Computed values

Within rev-vdW-DF2, the reaction Si(CH3)(N(CH3)2)* → SiN(CH3)2* + CH3* on W(110) (remark: not checked against measurements) is found to have a reaction energy relative to isolated adsorbed species, without coadsorbate interactions of -0.18 eV.

the reaction Zr(CH3O)(MeCp)(CH3)* → Zr(CH3O)(MeCp)* + CH3* on Si-terminated ZrSi2(021) (axes c < a < b) was studied in rev-vdW-DF2 (remark: this method puts whole depositions too far uphill), where its reaction energy relative to isolated adsorbed species, without coadsorbate interactions equals -1.06 eV.

N substituting for Te (NTe) in sphalerite zinc telluride (1×10²⁰ cm⁻³ of defects in the -1 charge state, neglecting phonon-carrier scattering) was studied in PBEsol (partly with r²SCAN force constants) + T-matrix and Boltzmann transport (remark: the same calculation in r2SCAN missed its lab check on dopants that give free carriers; the defect's scattering is probably a little low), where its lattice thermal conductivity κL at room temperature including only the force-constant perturbation of the defect equals 15.7 W/m·K.

P at an interstitial site (P_i) in zircon (ZrSiO4) was studied in r²SCAN with HSE06 band edges (remark: a lower state may be missing; the guest may have taken a host atom's site), where its highest stable charge state equals 5 e.

Au substituting for Al (AuAl) in alpha-alumina (spin magnetic moments of 0 and 1 μB in charge states +2 and +1, respectively) was studied in HISS + one-dimensional multiphonon theory with HSE06 coupling (remark: such values missed their lab check badly, and real capture can be far faster), where its hole capture cross-section σp at room temperature via direct multiphonon emission, defect charge q = +1 before capture equals 5.7e-22 cm².

Within PBEsol on HSE06 geometries, Ga on Si's site next to Mg on Si's site in 4H-SiC (space group P63mc) (4H polytype, charge 0, spin 3/2, on the hexagonal site of Si and the quasi-cubic site of Si, about Cs symmetry, nucleus: C with 3 Si at 1.86 Å and 1 Mg at 2.17 Å, 3.34 Å from the atom with the most spin) is found to have a carbon-13 contact hyperfine coupling of 8.59 MHz, a b(¹³C) (where A∥ = a + 2b) of 8.41 MHz and a spin density integrated over the atom's Voronoi cell of 0.291 electrons.

The removal of one surface atom as GaCl3(g) on GaN(10-10) with one NH2 on each top Ga and one H on each top N, after adsorption of 8.1 HCl per nm² (simulation cell with a 0.99 nm² cross-section parallel to the surface) was studied in HSE06//r²SCAN+rVV10 (remark: not checked against measurements; an upper bound), where its removal energy of the most easily removed site found, with surface species providing any ligands equals 3.01 eV.

Within HSE06, interstitial O near the interface of Al2SiO5 on GaN(0001) (5.4 Å into the GaN from interface 2, the N face, (000-1), of GaN against Al2SiO5, bonded to 4 Ga at charge +2, bonded to 3 Ga at charge -2) (remark: one site in one model; the defect moves or rebonds away from this site) is found to have an integrated spin density in charge state +1 of 1 μ_B, a shortest bond length of the O atom, to Ga, charge state +1 of 2.003 Å, an intrinsic atomic orbital (IAO) partial charge of O in charge state +1 of -0.70 e and a largest Hirshfeld-projected spin on any one atom, an N atom, charge state +1 of 0.53 μ_B.